First-principles data

formula, space group, case, functional, result
15R-zinc(II) sulfide, -, uniaxial strain ε = +0.75% along [0001], Stillinger-Weber (force field), strain energy E_s 0.227 meV/atom; applied uniaxial stress (σ > 0 for tension) 0.481 GPa
TiPd2, I4/mmm, -, DFT-LDA, electronic density of states near the Fermi level (within about 0.2 eV) 0.716 states/eV per atom; ⟨v_F⟩ 3.186 10⁵ m/s